{"compound": "orthorhombic O3VZn", "space_group": "Cmcm, #63", "system": "(010) facet, film thickness 20.3 Å", "method": "r²SCAN", "ionization energy [eV]": 5.74}
{"compound": "tetragonal CuMgPt2Ti2Zn2", "space_group": "P-4m2, #115", "system": "Cu_Ti^0 defect, simulation box of 32 atoms", "method": "BEEF-vdW", "N(E) within ~0.4 eV of E_F [states/eV per atom]": 0.591}
{"compound": "tetragonal AgO4PZn", "space_group": "I-4, #82", "system": "(100) facet, film thickness 12.8 Å", "method": "SevenNet-0 (machine-learned potential)", "surface formation energy [J/m^2]": 0.48}
{"compound": "rutile (O2Ti)", "system": "(001) facet, film thickness 7.4 Å", "method": "r²SCAN", "electron affinity (EA) [eV]": 4.02, "expt.": "O2Ti (rutile, P42/mnm): electron affinity = 3.9 eV (approximate)"}
{"compound": "trigonal Ge12Si3Sn", "space_group": "P3m1, #156", "system": "V_Ge^0 defect (site 11 of 12), supercell size: 64 atoms, reference: pure elements", "method": "MACE-MPA-0 (machine-learned potential)", "formation energy E_f [eV]": 2.15}
{"compound": "orthorhombic Ga3In5", "space_group": "Fmmm, #69", "method": "PBEsol", "average volume per atom [Å^3/atom]": 22.8}
{"compound": "trigonal Ge2La3PdSn3", "space_group": "P31m, #157", "system": "V_Sn^0 defect, simulation box of 27 atoms", "method": "GAM", "N(E) within ~0.4 eV of E_F [states/eV per atom]": 0.695}
{"compound": "rhombohedral LaPSeSr", "space_group": "R3m, #160", "system": "La_Sr^0 defect, simulation box of 28 atoms", "method": "r²SCAN", "calculated largest E_g near the Fermi energy [eV]": 1.192, "calculated gap between the highest occupied and lowest unoccupied levels [eV]": 0.000}
{"compound": "rhombohedral C3SiTi8", "space_group": "R-3m, #166", "system": "Hf_Ti defect (3-fold site), 1 in every 16 substituted", "method": "r²SCAN", "substitution energy E_sub [eV]": -0.36}
{"compound": "hexagonal AgBaBi", "space_group": "P-6m2, #187", "system": "Kr_i^0 defect, supercell size: 24 atoms, reference: pure elements", "method": "OFR2", "remark": "doubtful: it includes the strain energy of another functional's geometry", "formation energy E_f [eV]": 2.04}
{"compound": "BrClZr", "system": "V_Zr^0 defect in a sheet, supercell size: 36 atoms, reference: pure elements", "method": "PET-OMat-S+D3(BJ) (machine-learned potential)", "formation energy E_f [eV]": 1.09}
{"compound": "cubic Fe3LiO12Sr4", "space_group": "Im-3m, #229", "method": "OFR2", "remark": "doubtful", "spin polarization near the Fermi level [%]": -18.31}
{"compound": "rhombohedral Cu4Mg3Zr", "space_group": "R-3m, #166", "system": "(10-10) facet, film thickness 5.1 Å", "method": "HSE06", "remark": "doubtful: the cells may differ in a second way, such as a distortion that only some of them made, so their differences needn't come from the stated change", "N(E) within ~0.2 eV of E_F [states/eV per atom]": 0.491}
{"compound": "orthorhombic Al4Au3Ca2Si2", "space_group": "Cmmm, #65", "system": "(110) facet, film thickness 12.2 Å", "method": "vdW-DF-cx", "remark": "doubtful", "N(E) within ~0.2 eV of E_F [states/eV per atom]": 0.381}
{"compound": "GaO2V", "system": "(11-20) slab, film thickness ~8 Å, plane indexed on the ordered lattice", "method": "PBEsol", "work function φ [eV]": 3.92}
{"compound": "SrRu2O6", "space_group": "P-31m", "method": "PET-OMat-S (machine-learned potential)", "C44 [GPa]": 32.26, "isotropic Poisson ratio (VRH)": 0.315, "longitudinal sound speed in the polycrystalline material [km/s]": 5.310, "polycrystalline shear wave velocity [km/s]": 2.758, "Debye characteristic temperature from elastic data [K]": 380.5}